According to DFT (PBE), As substituting for Se (site 2 of 4) in HfSSe (P3m1) (8.33% As) has a theoretical gap between filled and empty levels of 0.000 eV.

At the DFT-LDA level, P$_{Si}$ (site 4 of 4) in SnGe$_{7}$Si$_{4}$ (Cm) (doped with 12.5% phosphorus) shows a theoretical gap between filled and empty levels of 0.000 eV.

At the DFT (PBE) level, neutral Va$_{Si}$ (site 7 of 10) in GeSi$_{5}$ (P3m1) (periodic cell with 36 atoms) shows a theoretical gap between filled and empty levels of 0.000 eV.

At the DFT (PBEsol) level, neutral Va$_{Ga}$ (site 1 of 2) in Ga$_{2}$BiSe$_{4}$ (P4/nnc) (periodic cell with 28 atoms) (remark: doubtful: the moment doesn't fit the electron count, so bands are partly filled on this k-mesh) shows a theoretical gap between filled and empty levels of 0.000 eV.

At the DFT (PBE) level, B$_{C}$ in a sheet of C (1 of 54 replaced) shows a theoretical gap between filled and empty levels of 0.000 eV.

According to r²SCAN+D3(BJ), P$_{O}$ in cuprite (Cu$_{2}$O) (1 of 8 replaced) has a theoretical gap between filled and empty levels of 0.000 eV.

According to DFT (PBE), ordered In$_{0.75}$Al$_{0.25}$As (R3m) has a theoretical gap between filled and empty levels of 0.071 eV.

At the DFT (PBE) level, neutral Va$_{Ge}$ (site 1 of 4) in ordered Si$_{0.5}$Ge$_{0.5}$ (P1) (periodic cell with 32 atoms) shows a theoretical gap between filled and empty levels of 0.000 eV.

According to BLYP, ordered InP$_{0.5}$As$_{0.5}$ (R3m) has a theoretical gap between filled and empty levels of 0.080 eV.

According to LAK, Fe substituting for Ti (site 1 of 2) in BaSrTi2O6 (Cm) (1 in 6) has a theoretical gap between filled and empty levels of 0.000 eV.

At the WC level, neutral Va$_{As}$ (site 2 of 3) in ordered GaSb$_{0.5}$As$_{0.5}$ (P3m1) (periodic cell with 36 atoms) shows a theoretical gap between filled and empty levels of 0.000 eV.

According to optB88-vdW, ordered Si$_{0.5}$Ge$_{0.25}$Sn$_{0.25}$ (Pm) (biaxial ε$_{∥}$ = +1.5% in (010) ∥ {11-20}_hex of the parent lattice) has a theoretical gap between filled and empty levels of 0.000 eV.